Calculated properties

With r²SCAN+rVV10, we obtain for the reaction O-H* + TiCl4 → O-TiCl3* + HCl (first ligand exchange) on O-terminated TiN(111) (O in all next-layer N positions) with H on one O in three (0.93 nm² cell) a zero-point correction to the adsorption energy before reaction of 0.01 eV.
Calculations on the band of the C-O stretch of O bonded to C and three Mo (one mode per cell) at the reacting site after the step W(CO)6 → W(CO)5* + CO* on bare molybdenum (110) substrate (1.1 nm² cell) with r²SCAN+rVV10 (remark: such values missed their lab check in r2SCAN+rVV10; the product may have lower forms) yield a harmonic wavenumber of 1055 cm-1.
Calculations on gaseous Cr(CO)4(PH3) (name: tetracarbonyl(phosphine)chromium) with binary-encounter-Bethe (BEB) theory on Hartree-Fock orbitals with an ωB97M-V threshold (remark: not checked against measurements; its ionization threshold is unsure) yield an electron-impact ionization rate coefficient (Maxwellian electrons, kT = 2 eV) of 6e-16 m³/s, an electron-impact ionization rate coefficient (Maxwellian electrons, kT = 3 eV) of 3.6e-15 m³/s, an electron-impact ionization rate coefficient (Maxwellian electrons, kT = 5 eV) of 2.1e-14 m³/s and an electron-impact ionization rate coefficient (Maxwellian electrons, kT = 10 eV) of 1.1e-13 m³/s.
With PBEsol on HSE06 geometries, we obtain for F on O's site next to N on O's site in rutile GeO2 [P42/mnm] (charge +1, spin 1/2, about C2v symmetry, nucleus: Ge with 4 O at 1.81 to 1.89 Å, 1 N at 1.89 Å and 1 F at 2.07 Å, 1.89 Å from the atom with the most spin, mean of 2 alike) (remark: the isotropic part lacks core polarization) an isotropic ⁷³Ge hyperfine coupling a of 20.5 MHz and an axial ⁷³Ge hyperfine coupling b (A∥ = a + 2b) of 0.35 MHz.
Calculations on the product complex of the gas-phase ligand exchange Co(acac)2 + Si2H6 → CoH(acac) + CH3C(O)CHC(CH3)OSiH2SiH3 (quartet; acac: acetylacetonate) with ωB97X-D3(BJ) yield a Si-O distance (bond that the reaction forms) of 1.70 Å and a Si-O Mayer bond order (bond that the reaction forms) of 0.99.
With DFT (r2SCAN), we obtain for Cu on Ga's site at the Ga core of the 30° Shockley partial in GaSb [F-43m] (Burgers vector 1/6⟨112⟩, line along ⟨110⟩, glide plane (111), core structure: glide set, with its core atoms paired along the line, one defect per 17.3 Å of line) a distance from Cu to its nearest atom (at the core, charge 0) of 2.45 Å, a Löwdin charge of Cu (at the core, charge 0) of 0.58 e, a distance of its best site from the core's centre (charge 0) of 0.6 Å and an excess Voronoi volume of its best site in the clean core (charge 0) of -5.2 %.
Calculations on Cr migration by the interstitial mechanism in TiB2 [P6/mmm] with optB86b-vdW on r²SCAN geometries (remark: not checked against measurements; may not be converged with the cell's size) yield a solution energy at the highest saddle (against bulk Cr) of 9.69 eV.
With r²SCAN+rVV10//rev-vdW-DF2, we obtain for the reaction Ru(dmbd)(CO)3* → Ru(CO)3* + dmbd* on Ru(10-15) precovered with 5.9 O per nm² (1.69 nm² cell, dmbd: 2,3-dimethylbutadiene) (remark: the same calculation in rev-vdW-DF2 missed its lab check on clean surfaces' barriers; the layer rearranges into a higher form than its reference, and a lower one may exist; the search may have missed a lower arrangement of the layer; a lower path, on which other bonds change too, may exist; DFT didn't follow the whole path) an activation barrier from the adsorbed reactant of 1.34 eV and an energy of the transition state relative to the gas-phase reactant of -2.51 eV.
With LAK on r²SCAN geometries, we obtain for an O atom (bonded to 2 In and 1 Ga; 2.49 Å from the defect) at an O vacancy (charge +2; the missing O was bonded to 1 In, 2 Ga and 1 Zn; nearest metals Zn at 2.2 Å, Ga at 2.3 Å, Ga at 2.3 Å, In at 2.5 Å and Ga at 3.3 Å) in non-crystalline In–Ga–Zn oxide with [In]:[Ga]:[Zn] = 2:3:1 (remark: such values missed their lab check; a learned potential made the glass; includes a lasting rearrangement of the glass) a quadrupole coupling C_Q of ¹⁷O of 4.33 MHz.
Calculations on the reaction Hf(N(CH3)2)2CpN* → Hf(N(CH3)2)2(Cp)* + N* on Hf/N-terminated HfN(100) with r²SCAN+rVV10//rev-vdW-DF2 (remark: this method puts whole depositions too far uphill) yield a reaction energy (each species adsorbed separately) of 2.06 eV.
Calculations on silicon dangling bond with two Si neighbors and one O neighbor, near the interface between Si(001) and HfO₂ (0.4 Å into the Si from interface 1, the upper (001) face of Si against HfO2, total charge 0, reaction: Si-F + H2O → Si-OH + HF) with HISS (remark: one path at one site in one model; an end point may not be fully relaxed; the climb out of an intermediate well exceeds this barrier; more than one step, with one saddle converged; not checked against measurements) yield a reverse barrier of 0.05 eV.
With transition-state theory with Eckart tunneling on ωB97M-V//ωB97X-D3(BJ), we obtain for the gas-phase ligand exchange Ru(CH2CHCH2)2(cod) + BH3 → RuH(CH2CHCH2)(cod) + BH2CH2CHCH2 (cod: 1,5-cyclooctadiene) (remark: not checked against measurements; one step's saddle wasn't found in DFT) a log10 of the rate constant in cm³ molecule⁻¹ s⁻¹ (100 °C, high-pressure limit) of -20.1, a log10 of the rate constant in cm³ molecule⁻¹ s⁻¹ (200 °C, high-pressure limit) of -18.7, a log10 of the rate constant in cm³ molecule⁻¹ s⁻¹ (300 °C, high-pressure limit) of -17.8 and a log10 of the rate constant in cm³ molecule⁻¹ s⁻¹ (400 °C, high-pressure limit) of -17.1.
With DFT (r2SCAN), we obtain for an O atom (bonded to 2 Ga and 1 Zn; 3.32 Å from the defect) at interstitial H (charge +1; as a hydroxyl; nearest metals Ga at 2.3 Å, Ga at 2.4 Å, Ga at 2.5 Å, Ga at 2.6 Å and Ga at 3.4 Å) in amorphous ternary oxide containing gallium and zinc in a mole ratio of 5 to 1 (remark: such values missed their lab check; a learned potential made the glass; includes a lasting rearrangement of the glass) a quadrupole coupling C_Q of ¹⁷O of 5.22 MHz and a field-gradient asymmetry η of 0.38.
With ωB97M-V/C-PCM//B3LYP-D4, we obtain for the aqueous cleavage of the In-O bond of In(OH)2(H2O)-OSi(OH)3 (a cluster model of a silicate of In) by F⁻ (3 further explicit waters, etchant at 1 mol/L, a path on which the metal first binds the new group) (remark: this method missed its lab check; includes the metal's uptake of water; the metal may hold too few waters; forms with a further bridge, which can be much lower, were left out) a Gibbs energy of the reactant complex relative to the separated reactants (25 °C) of -41.7 kJ/mol, a Gibbs energy of the first transition state relative to the separated reactants (In-F forms, 25 °C) of -24.3 kJ/mol, a Gibbs energy of the second transition state relative to the separated reactants (2 H transfers, 25 °C) of -33.8 kJ/mol and a Gibbs energy of the third transition state relative to the separated reactants (In-O breaks, 25 °C) of -32.1 kJ/mol.
Calculations on an additional ruthenium atom in the amorphous Sc₂O₃ matrix (Fermi level at mid-gap) with r²SCAN+rVV10 on r²SCAN geometries (remark: not checked against measurements; a learned potential made the glass) yield a most stable charge state of 2 e.
With RPBE//r²SCAN+rVV10, we obtain for the ligand transfer Cl* + Ga(CH3)3 → CH3* + GaCl(CH3)2, which hands CH3 to a top Hf atom (originally bonded to 4 O and 3 Cl) on chlorinated monoclinic HfO2(-111), with 9.2 Cl per nm² (1.31 nm² cell) (remark: r2SCAN+rVV10 missed its lab check on barriers; a far lower form of the product probably exists; a lower path may exist; includes the strain of a crowded layer; the saddle may be that of another motion) a reverse barrier (from the adsorbed products) of 1.51 eV.
Calculations on gaseous CrI2 (name: chromium diiodide) with r²SCAN-D4//ωB97X-D3(BJ) (remark: not checked against measurements; this method's vertical and adiabatic electronic energies are in an impossible order, so at least one is poor) yield a vertical ionization energy of 8.43 eV and an adiabatic ionization energy (the cation is rearranged) of 8.90 eV.
With HSE06 on r²SCAN geometries, we obtain for an O atom (bonded to 2 Ga and 1 Zn; 3.13 Å from the defect) at an O vacancy (charge +2; the missing O was bonded to 2 Ga and 1 Zn; nearest metals Ga at 2.1 Å, Zn at 2.1 Å, Ga at 2.5 Å, Zn at 2.8 Å and Ga at 3.1 Å) in amorphous ternary oxide containing gallium and zinc in a mole ratio of 2 to 1 (remark: such values missed their lab check; a learned potential made the glass; includes a lasting rearrangement of the glass) a quadrupole coupling C_Q of ¹⁷O of 5.53 MHz.
Calculations on an O atom (bonded to 2 In and 2 Ga; 3.27 Å from the defect) at interstitial H (charge -1; as a hydroxyl; nearest metals Ga at 2.3 Å, Zn at 2.6 Å, In at 2.7 Å, Ga at 2.7 Å and Ga at 3.0 Å) in non-crystalline In–Ga–Zn oxide with [In]:[Ga]:[Zn] = 3:2:1 with DFT (r2SCAN) (remark: such values missed their lab check; a learned potential made the glass; it may ionize in a larger cell; metals trap two of the electrons, and in HSE06 such forms are almost never as stable as charge +1) yield a quadrupole coupling C_Q of ¹⁷O of 2.86 MHz and a field-gradient asymmetry η of 0.46.
Calculations on the O-Si pair (O_As–Si_Ga) in gallium arsenide (GaAs) (charge 0, Cs symmetry, local vibrational mode: the highest of 4, shared by the defect's O and Si) with PBEsol at r²SCAN's lattice yield a harmonic wavenumber (64-site cell, one k-point) of 841 cm-1.
With hybrid DFT (HSE06), we obtain for a near-interface H-decorated P_Si defect in the polar-face SiO₂/4H-SiC stack (5.8 Å into the 4H-SiC from interface 1, the Si face, (0001), of 4H-SiC against SiO2) (remark: one site in one model; the passivant doesn't stay bonded at the defect; this method missed its lab check) a transition level above valence band of 4H-SiC (+2/0) of 1.38 eV.
Calculations on the F-Mg pair (F_O–Mg_Ga) in monoclinic gallium(III) oxide (charge +1, spin 1/2, on the O site with 3 Ga at a mean 1.91 Å and the Ga site with 6 O at a mean 2.00 Å, about C1 symmetry, nucleus: F with 1 Ga at 1.90 Å and 1 Mg at 2.11 Å, part of the defect, 3.1 Å from the atom with the most spin) with hybrid DFT (HSE06) (remark: in a test radical the isotropic part was over 25% off the all-electron value) yield an isotropic ¹⁹F hyperfine coupling a of -3.33 MHz and an axial ¹⁹F hyperfine coupling b (A∥ = a + 2b) of 1.57 MHz.
Calculations on Sb_Zr in a-Ru₅₀Zr₅₀ (mean over sites) with RPBE on r²SCAN geometries (remark: the same calculation in r2SCAN missed its lab check; a learned potential made the glass; only 1 site gave a value; sites were chosen for an easy hop of the host's atom) yield an activation energy of the vacancy hop relative to Zr's own (barrier difference less binding) of -0.33 eV.
With r²SCAN ΔSCF on HSE06 geometries, we obtain for an O atom (bonded to 1 H at 0.96 Å and 3 Hf at 2.12 to 2.73 Å; bonded to the added H; 1.6 Å into the amorphous HfO2 from the interface) at interstitial H (charge +1; 0.7 Å into the amorphous HfO2 from the interface) in a stack of amorphous HfO2 on amorphous In3GaZn2O8 (remark: atoms' shifts narrowly missed their lab check; one small model of the interface) a core-level O 1s binding-energy shift (relative to the mean line inside the amorphous HfO2 without the defect) of 2.39 eV.
With hybrid DFT (HSE06), we obtain for hydrogen interstitial close to the amorphous La₂O₃/amorphous HfO₂ interface (0.7 Å into the amorphous La2O3 from interface 1, bonded to 1 O at charge +1, bonded to 1 Hf + 2 La at charge -1) (remark: one site in one model; a metastable level; its depth differs with its charge; this method missed its lab check) a transition level above valence band of amorphous La2O3 (+1/0) of 4.65 eV, a transition level below conduction band of amorphous La2O3 (+1/0) of 0.07 eV, a transition level above valence band of amorphous HfO2 (+1/0) of 5.34 eV and a transition level below conduction band of amorphous HfO2 (+1/0) of 0.22 eV.
With r²SCAN+rVV10, we obtain for an unsupported 8-cation-layer (101) slab cleaved from ferroelectric o-Hf₀.₅Zr₀.₅O₂ (Pca21) (polar axis c, Hf and Zr in alternate planes, with 3 × (O added as a peroxide) on each face per 37 Å² cell) (remark: not checked against measurements; the bare film is only metastable) a change in ionisation energy from the bare film (from the bulk band edge, mean of both faces) of 1.49 eV.
Calculations on a C atom (in CHO; bonded to H and O, and to N of the surface) of reacted CO (turned into CH2NO (with NH2 from the slab, on Si)) on α-cristobalite-type SiO₂(101) with a surface NH₂ concentration of 4.9 × 10¹⁸ m⁻² (coverage 0.61 per nm²) with PBEsol ΔSCF on r²SCAN+rVV10 geometries (remark: its lab check passed, but had no case like this; one of several forms of this termination; the surface is metastable, as it has a lower form; other products may be lower; less sure, as electrons probably drifted into a level that the hole pulls down) yield a core-level C 1s binding energy (from the vacuum level of the adsorbate-free surface, calibrated to one measured line) of 292.24 eV.
Calculations on a P atom occupying an Al lattice site (P_Al) in magnesium aluminate spinel [Fd3̄m] with DFT (r2SCAN) yield a distance from the P atom to its nearest neighbour, O (charge 0) of 1.71 Å and a displacement of the P atom from the lattice site (charge 0) of 0.19 Å.
With HISS, we obtain for zinc on the hafnium site near the interface of a-HfO₂ on a-InGaZn₄O₇ (1.0 Å into the amorphous HfO2 from interface 2, at a site bonded to 7 O) (remark: one site in one model; involves a charge at which the stack's own anions bond to each other; not converged with the cell's size; the same calculation in HSE06 missed its lab check) a transition level above valence band of amorphous InGaZn4O7 (0/-2) of 2.35 eV.
With rev-vdW-DF2, we obtain for a bilayer of GaSe-type GaInTe2 (Te-In-Ga-Te from the bottom) on GaSe-type GaInTe2 (Te-Ga-In-Te from the bottom) in AbbA BccB stacking (sites lettered from the bottom, anions in capitals) (remark: not checked against measurements) a valence band maximum relative to the vacuum above of -5.161 eV and a conduction band minimum relative to the vacuum above of -4.367 eV.
Calculations on interstitial Si (charge 0; 6.6 Å into the amorphous Si3N4 from the interface; nearest its centre are Si at 0.0 Å, N at 1.8 Å and N at 1.8 Å) in a stack of SiO₂/Si₃N₄ with PBEsol on HSE06 geometries (remark: atoms' shifts narrowly missed their lab check; one small model of the interface; includes a wider rearrangement of the stack; a bond of the stack has broken) yield an initial-state N 1s binding-energy shift caused by the defect (one atom 1.8 Å from the defect's centre, the 3rd highest in value of 3 sorts there) of -0.62 eV, an initial-state N 1s binding-energy shift caused by the defect (one atom 1.8 Å from the defect's centre, the 2nd highest in value of 3 sorts there) of -0.54 eV, an initial-state N 1s binding-energy shift caused by the defect (one atom 1.8 Å from the defect's centre, the highest in value of 3 sorts there) of -0.12 eV, an initial-state Si 2p binding-energy shift caused by the defect (one atom 2.4 Å from the defect's centre) of -0.42 eV, an initial-state Si 2p binding-energy shift caused by the defect (one atom 2.8 Å from the defect's centre, the lower in value of 2 sorts there) of -0.66 eV and an initial-state Si 2p binding-energy shift caused by the defect (one atom 2.8 Å from the defect's centre, the higher in value of 2 sorts there) of -0.05 eV.
With HSE06-D3//r²SCAN+rVV10, we obtain for SiH₂I₂ on the bare (110) surface of rutile TiO₂ (coverage 0.87 per nm², reacted: split into SiH2I (on O and Ti) and I (on Ti), 1 I-Si bond opened) (remark: not checked against measurements; depends on the slab's thickness; other products may be lower) a reactive adsorption energy from the gas (negative if exothermic) of -2.66 eV.